Simulation summary

- schafarzikite-type O$_{4}$Sb$_{2}$Zn: r²SCAN ΔE$_{f}$ -1.48 eV per atom
- LaO$_{4}$Sb (space group P2$_{1}$/c, #14): DD-RSH-CAM with spin-orbit coupling calculated bandgap 5.32 eV
- Al2SiTe (space group I-42d): r²SCAN r2SCAN-BTE κ$_{l}$ ∥ a at 300 K 16.35 W/(m·K), lattice thermal conductivity along the b axis at 300 K (BTE, r2SCAN) 16.35 W/(m·K), lattice thermal conductivity along [001] at 300 K obtained by solving the BTE with r2SCAN force constants 14.78 W/(m·K), phonon mean-free-path at a normalised accumulated thermal conductivity of 0.5 at 300 K (Peierls–Boltzmann equation, r²SCAN) 188.4 nm, κ$_{L}$ (avg., isotopically pure, 300 K, r2SCAN-BTE) 16.64 W/(m·K), four-phonon contribution to the total scattering rate of heat-carrying phonons at 300 K (BTE, r2SCAN) 7.6 %
- Ti2SnO6 (space group P-31m): r²SCAN (remark: without LO-TO splitting) highest optical phonon frequency at Γ 742 cm^-1